{"compound": "freestanding 1L h-BN", "system": "one impact of a neutral 35 eV Ar atom, incident along the normal, aimed at a point 0.1 Å from the highest B atom, on a line that passes 0.10 Å from B at the top and 1.38 Å from N at the top, slab at 0 K, depths below the host's highest atom, negative above it", "method": "r²SCAN molecular dynamics", "remark": "one trajectory, not a mean", "net potential-energy increase ΔEp after 1 fs [eV]": -0.03, "net potential-energy increase ΔEp after 6 fs [eV]": 0.11, "net potential-energy increase ΔEp after 11 fs [eV]": 1.44, "net potential-energy increase ΔEp after 16.3 fs [eV]": 7.70, "net potential-energy increase ΔEp after 21.1 fs [eV]": 17.39, "net potential-energy increase ΔEp after 24.5 fs [eV]": 15.91}